crystal  case  method  remark  result
N_O in amorphous In-Ga-Zn-O (In:Ga:Zn = 1:1:4)  site mean  r2SCAN  a learned potential made the glass; not checked against measurements, and a related check on crystals missed; a single hole may be bound too weakly  effective electron–electron correlation energy U 0.53 eV
O vacancy near the interface of SiO₂ on the polar faces of 4H-SiC  3.1 Å into a-SiO₂ from interface 1, SiO₂/4H-SiC(0001) (Si face), 2 Si neighbors  TASK  one site in one model; the same calculation in HSE06 missed its lab check  effective correlation energy U_eff at charge state +1 -1.31 eV
interstitial O in amorphous InGaZnO4  at a site where it rests at charge 0 as a peroxide ion, with O bonded to Ga at 1.91 Å, In at 2.13 Å, and O bonded to In at 2.19 Å, In at 2.33 Å  DD-PBE0  a learned potential made the glass; not checked against measurements, and a related check on crystals missed; a single hole may be bound too weakly; one site in one model; includes a lasting rearrangement of the glass  effective electron–electron correlation energy U -0.66 eV
substitutional nitrogen impurity (N_O) in an amorphous oxide of In and Ga in the atomic ratio 2:1  O site originally coordinated by Ga (1.90 Å) and two In (2.03 and 2.18 Å)  HSE06  a learned potential made the glass; not checked against measurements, and a related check on crystals missed; a single hole may be bound too weakly; one site in one model  effective electron–electron correlation energy U 0.10 eV
a Si dangling bond (backed by two Si and one O) near the interface of HfO2/SiO2 on Si(001)  0.5 Å into the Si from interface 4, the lower (001) face of Si against SiO2  r2SCAN  one site in one model; the same calculation in HSE06 failed its lab check  effective correlation energy U_eff at charge state 0 0.87 eV
Si vacancy (V_Si) near the interface of a coherent Si₀.₇₅Ge₀.₂₅ film on Si(001)  4.8 Å from the interface 1 plane, in Si₀.₇₅Ge₀.₂₅, coordinated to 4 Si  TASK  one site in one model; a nearby site is lower; a lower state of another sort isn't counted; includes a wider rearrangement of the stack; the same calculation in HSE06 missed its lab check  effective correlation energy U_eff at charge state -1 0.05 eV
H interstitial defect in the vicinity of the orthorhombic HfO₂(100)/a-SiO₂ interface  distance to interface 2 = 0.8 Å, in a-SiO₂, CN(O) = 1 at q = +1, CN(Hf) = 2 at q = -1  r2SCAN  one site in one model; the H stays a proton, with its electrons on the stack's own atoms; its depth differs with its charge; the same calculation in HSE06 missed its lab check  effective correlation energy U_eff at charge state 0 -3.00 eV
germanium dangling bond back-bonded to three germanium atoms near the interface of GeO₂ with Ge(001)  depth in Ge = 1.4 Å, relative to interface 2  r2SCAN  one site in one model; the same calculation in HSE06 failed its lab check on Si and SiC  effective correlation energy U_eff at charge state 0 0.39 eV
interface-adjacent O vacancy for o-Hf₀.₅Zr₀.₅O₂(100) on a-SiO₂  d = 1.8 Å from interface 2 into the orthorhombic Hf₀.₅Zr₀.₅O₂ layer, nearest neighbours 1 Hf, 2 Zr  HISS  one site in one model; not converged with the cell's size; the same calculation in HSE06 missed its lab check  effective correlation energy U_eff at charge state +1 0.26 eV
Si vacancy (V_Si) near the interface of a coherent Si₀.₅Ge₀.₅ film on Si(001)  depth in Si₀.₅Ge₀.₅ = 0.7 Å relative to interface 1, first-shell neighbours 2×Ge, 2×Si  r2SCAN  one site in one model; the same calculation in HSE06 missed its lab check  effective correlation energy U_eff at charge state -1 0.28 eV
oxygen interstitial (O_i) in a-In-Ga-Zn-O with In:Ga:Zn = 10:1:1  site whose relaxed geometry at charge 0 is a peroxide anion, cation neighbors In at 2.09 and 2.24 Å for one O, Zn at 2.06 Å and In at 2.14 Å for its partner  r2SCAN  a learned potential made the glass; not checked against measurements, and a related check on crystals missed; a single hole may be bound too weakly; one site in one model; a lower form of another sort isn't counted  effective electron–electron correlation energy U -0.50 eV
oxygen vacancy (V_O) close to the interface between amorphous HfO₂ and amorphous InGa₃Zn₂O₈  distance to interface 1 = 6.3 Å, in a-InGa₃Zn₂O₈, nearest neighbors 2 × Ga, 1 × In  HISS  one site in one model; a nearby site is lower; a lower state of another sort isn't counted; a lower structure may be missing; the same calculation in HSE06 missed its lab check  effective correlation energy U_eff at charge state +1 -1.57 eV